Experimentally, bulk SiO2 (quartz, P3121) has a band gap of 9.0 eV (approximate). When the (0001) surface of low quartz (silicon dioxide) (slab thickness = 10.9 Å) is calculated with PBE, the theoretical E_gap is 3.82 eV.
When a neutral As vacancy (VAs) (site 4 of 5) in Ga₄AlAs₅ (#160) (supercell size: 40 atoms) is calculated with r2SCAN+D3(BJ) (remark: doubtful), the total magnetic moment per cell is 0.926 Bohr magnetons.
We ran PBE on LiMnAs(100) surface (#129) (slab thickness = 3.8 Å) (remark: not the ground state) and found that its work function is 3.35 eV.
When TaNbCTe(100) surface (#44) (slab thickness = 4.8 Å) is calculated with PET-MAD-S 1.6 (machine-learned potential), the surface formation energy is 1.13 J/m^2.
When the (11-20) surface of MgSiN2 (R3m) (6.2 Å film) is calculated with PBEsol, the surface formation energy is 1.15 J/m^2.
When a neutral Rh vacancy (VRh) in C15 CaRh₂ (24-atom host supercell, Ca-rich regime) is calculated with SevenNet-l3i5 (machine-learned potential), the formation energy E_f is 0.85 eV.
Measurements on Al (fcc, Fm-3m) find a work function of 4.19 eV. When the (10-10) surface of hcp Al (P63/mmc) (4.9 Å film) is calculated with MS2, the work function is 4.05 eV.
We ran r2SCAN+D3(BJ) on the (11-20) surface of CuZnSe2 (R3m) (4.0 Å film) and found that its average DOS within approximately ±0.2 eV of the Fermi level is 0.857 states/eV per atom.
When Au substituting for Rh in Zr2Rh (I4/mcm) (1 in 8) is calculated with PBEsol, the average DOS within approximately ±0.4 eV of the Fermi level is 1.223 states/eV per atom.
When B20 PtAl(001) surface (#198) (slab thickness = 4.9 Å) is calculated with PBEsol, the work function is 4.79 eV.
When Br on the Se site (BrSe) (site 1 of 3) in Mg₄TeSe₃ (#160) (1 in every 12, with -3% equibiaxial strain parallel to (0001) in the ordered crystal's frame) is calculated with HSE06, the theoretical max. energy gap near EF is 1.859 eV and the theoretical energy gap between occupied and unoccupied states is 0.000 eV.
We ran GLLB-SC on TiSiC2 (P3m1) (remark: doubtful) and found that its harmonic mean of the directional hole effective masses is 2.311 m0.